Relaxed structures from a DFT study of the reaction O-H* + SnCl4 → O-SnCl3* + HCl (first ligand exchange) on hydroxylated α-Al2O3(0001), with 15.3 bridging OH per nm²

They can include metastable forms, forms that only their symmetry keeps from distorting, and reference structures, such as a clean host or a free molecule. Many lattices were held, and may come from another functional. Learned potentials proposed many of the starting structures, and made any amorphous part.

A slab (49 Al, 3 Cl, 20 H, 84 O and 1 Sn atoms), relaxed in r2SCAN+rVV10 with the first 35 atoms held:
157
Lattice="12.5758 0 0 -6.2879 10.891 0 0 0 25" pbc="T T F"
Al 0.001 0 6
Al 8.085 1.556 6
Al 3.594 3.112 6
Al -0.897 4.668 6
Al 7.187 6.224 6
Al 2.696 7.78 6
Al -1.796 9.335 6
O 11.002 0.59 6.137
O 1.299 1.069 6.137
O 3.871 1.453 6.137
O 6.511 2.146 6.137
O 9.383 2.625 6.137
O -0.621 3.009 6.137
O 2.019 3.702 6.137
O 4.892 4.181 6.137
O 7.464 4.565 6.137
O -2.472 5.258 6.137
O 0.401 5.737 6.137
O 2.972 6.121 6.137
O 5.612 6.814 6.137
O -4.091 7.293 6.137
O -1.519 7.677 6.137
O 1.121 8.369 6.137
O 3.994 8.848 6.137
O 6.565 9.233 6.137
O -3.37 9.925 6.137
O -0.498 10.404 6.137
O 2.074 10.789 6.137
Al 5.391 1.038 7.002
Al 0.899 2.594 7.002
Al 8.984 4.149 7.002
Al 4.492 5.705 7.002
Al 0.001 7.261 7.002
Al -4.491 8.817 7.002
Al 3.594 10.373 7.002
Al 2.695 0.516 7.28
Al 10.778 2.072 7.28
Al 6.292 3.63 7.277
Al 1.797 5.19 7.274
Al -2.695 6.744 7.277
Al 5.391 8.299 7.278
Al 0.899 9.855 7.279
O 4.273 0.071 8.284
O 6.785 0.56 8.279
O 9.598 0.932 8.279
O -0.215 1.624 8.284
O 2.294 2.117 8.283
O 5.107 2.488 8.28
O 7.872 3.174 8.281
O 10.385 3.664 8.278
O 0.614 4.042 8.281
O 3.379 4.73 8.274
O 5.892 5.221 8.275
O 8.703 5.595 8.275
O -1.116 6.292 8.272
O 1.398 6.784 8.274
O 4.213 7.155 8.268
O 6.974 7.844 8.275
O -3.094 8.341 8.273
O -0.286 8.715 8.276
O 2.478 9.404 8.275
O 4.991 9.894 8.274
O -4.776 10.269 8.278
Al 3.599 3.113 9.136
Al -0.906 4.67 9.141
Al 8.086 1.55 9.158
Al 7.196 6.221 9.15
Al 2.701 7.788 9.153
Al -1.801 9.335 9.158
Al 6.285 10.886 9.153
Al 5.388 1.034 9.614
Al 0.892 2.585 9.602
Al 8.981 4.14 9.613
Al 4.512 5.71 9.59
Al -0.01 7.282 9.6
Al -4.494 8.812 9.608
Al 3.587 10.37 9.615
O 0.203 5.628 10.434
O 2.987 6.346 10.416
O 5.813 6.695 10.444
O -1.529 7.905 10.45
O 8.355 0.121 10.462
O 11.185 0.474 10.468
O 1.103 0.962 10.471
O 3.85 1.685 10.466
O 6.691 2.035 10.467
O 9.203 2.515 10.473
O -0.598 3.225 10.496
O 2.199 3.616 10.472
O 4.697 4.079 10.472
O 7.462 4.782 10.46
O -2.28 5.131 10.454
O 8.307 7.179 10.457
O 1.308 8.251 10.461
O 3.802 8.736 10.454
O 6.558 9.447 10.456
O -3.192 9.812 10.464
O -0.691 10.297 10.47
Al 1.797 5.262 11.25
Al 2.678 0.509 11.385
Al 10.784 2.061 11.413
Al 6.299 3.625 11.401
Al -2.685 6.737 11.381
Al 5.386 8.272 11.387
Al 0.899 9.849 11.401
Al 8.063 1.571 11.731
Al 3.59 3.122 11.692
Al -0.909 4.68 11.711
Al 7.176 6.236 11.717
Al -1.822 9.363 11.735
Al 6.242 10.856 11.722
Al 2.668 7.791 11.75
O 4.232 7.295 12.503
O 4.033 0.011 12.611
O 6.924 0.446 12.595
O 9.601 1.103 12.57
O 2.354 2.086 12.576
O 5.095 2.656 12.57
O 7.654 3.095 12.625
O -1.992 3.548 12.619
O 3.221 4.674 12.65
O 6.021 5.115 12.583
H 3.999 5.279 12.625
O 8.718 5.753 12.554
O -1.304 6.203 12.57
O 1.589 6.608 12.58
H -0.573 6.843 12.632
O 6.77 7.752 12.61
O -2.938 8.215 12.607
H 7.527 8.36 12.645
O -0.278 8.877 12.553
O 2.26 9.314 12.624
O 5.113 9.738 12.587
O -4.772 10.451 12.558
H 4.791 0.62 12.662
O -0.463 1.453 12.67
H 1.079 3.404 12.663
H 8.394 3.726 12.661
O 0.703 4.308 12.651
H 3.023 9.917 12.668
H 0.38 1.895 12.813
H 7.245 0.169 13.458
H 9.776 1.303 13.49
H 2.595 1.93 13.499
H 5.251 2.862 13.493
H -1.665 3.326 13.495
H 6.31 4.895 13.473
H 8.896 5.975 13.469
H 4.373 7.35 13.456
H -2.569 7.942 13.454
H -0.058 8.934 13.485
H 5.408 9.46 13.458
H -4.565 10.578 13.484
Sn 1.82 5.478 14.216
Cl 1.945 3.396 15.395
Cl 3.64 6.479 15.4
Cl 0.04 6.403 15.462

A slab (49 Al, 3 Cl, 20 H, 84 O and 1 Sn atoms), relaxed in r2SCAN+rVV10 with the first 35 atoms held:
157
Lattice="12.5758 0 0 -6.2879 10.891 0 0 0 25" pbc="T T F"
Al 0.001 0 6
Al 8.085 1.556 6
Al 3.594 3.112 6
Al -0.897 4.668 6
Al 7.187 6.224 6
Al 2.696 7.78 6
Al -1.796 9.335 6
O 11.002 0.59 6.137
O 1.299 1.069 6.137
O 3.871 1.453 6.137
O 6.511 2.146 6.137
O 9.383 2.625 6.137
O -0.621 3.009 6.137
O 2.019 3.702 6.137
O 4.892 4.181 6.137
O 7.464 4.565 6.137
O -2.472 5.258 6.137
O 0.401 5.737 6.137
O 2.972 6.121 6.137
O 5.612 6.814 6.137
O -4.091 7.293 6.137
O -1.519 7.677 6.137
O 1.121 8.369 6.137
O 3.994 8.848 6.137
O 6.565 9.233 6.137
O -3.37 9.925 6.137
O -0.498 10.404 6.137
O 2.074 10.788 6.137
Al 5.39 1.038 7.002
Al 0.899 2.594 7.002
Al 8.984 4.149 7.002
Al 4.492 5.705 7.002
Al 0.001 7.261 7.002
Al -4.49 8.817 7.002
Al 3.594 10.373 7.002
Al 2.695 0.517 7.278
Al 10.78 2.075 7.28
Al 6.291 3.631 7.279
Al 1.795 5.186 7.276
Al -2.695 6.741 7.278
Al 5.393 8.299 7.28
Al 0.899 9.857 7.278
O 4.28 0.067 8.282
O 6.788 0.558 8.28
O 9.6 0.932 8.277
O -0.214 1.624 8.28
O 2.298 2.114 8.271
O 5.111 2.488 8.278
O 7.869 3.176 8.28
O 10.381 3.667 8.276
O 0.613 4.047 8.28
O 3.378 4.735 8.279
O 5.887 5.224 8.277
O 8.699 5.597 8.276
O -1.116 6.293 8.275
O 1.398 6.787 8.277
O 4.206 7.153 8.277
O 6.971 7.846 8.275
O -3.092 8.338 8.275
O -0.283 8.714 8.281
O 2.477 9.404 8.279
O 4.993 9.897 8.276
O -4.772 10.266 8.273
Al 3.599 3.104 9.135
Al 2.696 7.786 9.141
Al 8.09 1.557 9.155
Al -0.91 4.667 9.158
Al 7.188 6.222 9.151
Al -1.803 9.336 9.152
Al -6.28 10.889 9.156
Al 5.394 1.032 9.614
Al 0.892 2.581 9.605
Al 8.978 4.148 9.616
Al 4.499 5.706 9.602
Al -0.013 7.281 9.594
Al -4.492 8.817 9.607
Al 3.604 10.383 9.609
O 2.213 3.595 10.437
O 0.2 5.657 10.443
O 8.292 7.179 10.45
O 3.821 8.738 10.446
O 8.368 0.126 10.457
O 11.193 0.486 10.465
O 1.119 0.955 10.454
O 3.869 1.672 10.456
O 6.695 2.031 10.471
O 9.201 2.521 10.47
O -0.6 3.245 10.478
O 4.692 4.078 10.477
O 7.449 4.784 10.459
O -2.282 5.134 10.461
O 2.961 6.34 10.459
O 5.799 6.705 10.451
O -1.524 7.899 10.465
O 1.309 8.251 10.479
O 6.571 9.46 10.458
O -3.179 9.812 10.458
O -0.671 10.285 10.475
Al 1.76 5.177 11.25
Al 2.701 0.506 11.407
Al 10.792 2.084 11.406
Al 6.29 3.627 11.405
Al -2.724 6.72 11.371
Al 5.419 8.306 11.396
Al 0.924 9.86 11.377
Al -0.014 0.026 11.727
Al 8.069 1.58 11.727
Al 3.579 3.106 11.694
Al 7.146 6.239 11.723
Al 2.748 7.82 11.706
Al -1.811 9.336 11.715
Al -0.878 4.692 11.759
O 2.426 2.018 12.537
O 8.674 5.744 12.546
O 4.256 7.318 12.521
O 6.941 0.425 12.603
O 9.607 1.11 12.572
O -0.414 1.546 12.621
O 5.098 2.667 12.568
O 7.65 3.095 12.626
O -2.008 3.559 12.62
O 0.695 4.374 12.609
O 3.166 4.695 12.621
O 5.996 5.118 12.588
O -1.416 6.19 12.603
O 6.776 7.769 12.611
O -2.967 8.222 12.573
H 7.54 8.372 12.639
O -0.258 8.81 12.612
O 2.287 9.326 12.596
O 5.136 9.786 12.584
O -4.763 10.446 12.572
O -2.208 10.85 12.62
H 4.812 0.598 12.669
H 0.341 2.158 12.67
H 8.39 3.727 12.663
H 3.954 5.288 12.657
O 1.623 6.732 12.695
H 3.033 9.95 12.655
H 0.835 7.304 12.787
H -0.849 6.921 12.856
H 7.325 0.17 13.447
H 9.779 1.348 13.485
H 2.514 1.932 13.494
H 5.253 2.841 13.498
H -1.645 3.308 13.476
H 6.291 4.895 13.475
H 8.903 5.916 13.46
H 4.358 7.358 13.477
H -2.733 7.998 13.476
H -0.16 9.185 13.493
H 5.439 9.507 13.453
H -4.595 10.684 13.485
Sn 1.68 5.11 14.208
Cl 1.868 3.047 15.402
Cl 3.493 6.163 15.369
Cl -0.046 6.15 15.453

A slab (49 Al, 3 Cl, 20 H, 84 O and 1 Sn atoms), relaxed in r2SCAN+rVV10 with the first 35 atoms held:
157
Lattice="12.5758 0 0 -6.2879 10.891 0 0 0 25" pbc="T T F"
Al 0.001 0 6
Al 8.085 1.556 6
Al 3.594 3.112 6
Al -0.897 4.668 6
Al 7.187 6.224 6
Al 2.696 7.78 6
Al -1.796 9.335 6
O 11.002 0.59 6.137
O 1.299 1.069 6.137
O 3.871 1.453 6.137
O 6.511 2.146 6.137
O 9.383 2.625 6.137
O -0.621 3.009 6.137
O 2.019 3.702 6.137
O 4.892 4.181 6.137
O 7.464 4.565 6.137
O -2.472 5.258 6.137
O 0.401 5.737 6.137
O 2.972 6.121 6.137
O 5.612 6.814 6.137
O -4.091 7.293 6.137
O -1.519 7.677 6.137
O 1.121 8.369 6.137
O 3.994 8.848 6.137
O 6.565 9.233 6.137
O -3.37 9.925 6.137
O -0.498 10.404 6.137
O 2.074 10.789 6.137
Al 5.391 1.038 7.002
Al 0.899 2.594 7.002
Al 8.984 4.149 7.002
Al 4.492 5.705 7.002
Al 0.001 7.261 7.002
Al -4.491 8.817 7.002
Al 3.594 10.373 7.002
Al 2.696 0.519 7.279
Al 10.778 2.073 7.278
Al 6.288 3.63 7.278
Al 1.799 5.186 7.277
Al -2.695 6.743 7.278
Al 5.392 8.299 7.278
Al 0.899 9.856 7.278
O 4.281 0.066 8.282
O 6.788 0.558 8.28
O 9.598 0.934 8.279
O -0.219 1.624 8.283
O 2.293 2.111 8.272
O 5.108 2.487 8.276
O 7.868 3.177 8.28
O 10.379 3.665 8.277
O 0.607 4.045 8.28
O 3.378 4.732 8.275
O 5.89 5.225 8.272
O 8.699 5.597 8.274
O -1.111 6.29 8.282
O 1.397 6.783 8.28
O 4.209 7.156 8.269
O 6.974 7.85 8.271
O -3.088 8.339 8.274
O -0.28 8.71 8.282
O 2.475 9.405 8.278
O 4.992 9.901 8.276
O -4.771 10.268 8.274
Al 3.596 3.103 9.15
Al -0.91 4.66 9.144
Al 7.188 6.228 9.145
Al 2.702 7.788 9.143
Al 8.084 1.556 9.152
Al -1.796 9.336 9.152
Al -6.282 10.889 9.154
Al 5.387 1.037 9.618
Al 0.886 2.577 9.603
Al 8.968 4.149 9.61
Al 4.506 5.706 9.6
Al -0.002 7.269 9.602
Al -4.487 8.825 9.605
Al 3.598 10.383 9.611
O 2.194 3.59 10.426
O -2.284 5.144 10.448
O 2.972 6.348 10.435
O 5.81 6.712 10.437
O 8.305 7.185 10.44
O 3.816 8.748 10.44
O 8.366 0.128 10.463
O 11.183 0.489 10.483
O 1.102 0.957 10.461
O 3.87 1.683 10.461
O 6.687 2.038 10.47
O 9.192 2.523 10.47
O -0.618 3.233 10.489
O 4.689 4.081 10.466
O 7.451 4.79 10.461
O 0.215 5.636 10.479
O -1.516 7.896 10.468
O 1.313 8.238 10.484
O 6.569 9.464 10.451
O -3.175 9.818 10.458
O -0.667 10.285 10.476
Al 1.823 5.179 11.261
Al 2.705 0.528 11.405
Al 10.76 2.073 11.408
Al 6.275 3.646 11.415
Al -2.718 6.736 11.372
Al 5.413 8.304 11.389
Al 0.931 9.843 11.381
Al -0.004 0.006 11.723
Al 8.036 1.581 11.716
Al 3.577 3.162 11.734
Al -0.929 4.699 11.714
Al 7.168 6.254 11.71
Al 2.769 7.791 11.714
Al -1.805 9.351 11.716
O 2.421 2.023 12.525
O 8.69 5.754 12.544
O 6.933 0.412 12.603
O 9.565 1.14 12.622
O -0.397 1.557 12.609
O 5.101 2.685 12.584
O 7.638 3.102 12.624
O -2.048 3.571 12.603
H 8.369 3.745 12.65
O 3.081 4.676 12.583
O 5.996 5.165 12.561
O -1.395 6.184 12.612
O 4.277 7.382 12.557
O 6.804 7.787 12.584
O -2.953 8.227 12.576
H 7.562 8.395 12.607
O -0.259 8.799 12.611
O 2.281 9.293 12.601
O 5.136 9.786 12.591
O -4.753 10.447 12.567
O -2.208 10.861 12.622
H 4.808 0.613 12.68
H 0.76 3.296 12.658
O 0.605 4.268 12.671
H 4.505 6.449 12.697
O 1.626 6.653 12.672
H 3.041 9.892 12.703
H -0.821 6.935 12.795
H 0.854 7.227 12.831
H 7.323 0.163 13.446
H 5.382 9.371 13.424
H -0.68 1.396 13.512
H 9.567 1.546 13.492
H 2.491 1.909 13.48
H 5.255 2.902 13.505
H -1.757 3.472 13.513
H 6.135 5.01 13.498
H 8.87 5.968 13.46
H -2.706 8.002 13.476
H -0.148 9.165 13.494
H -4.549 10.639 13.483
Sn 2.024 5.102 14.231
Cl 1.848 2.985 15.375
Cl 0.279 6.172 15.423
Cl 3.863 5.93 15.452
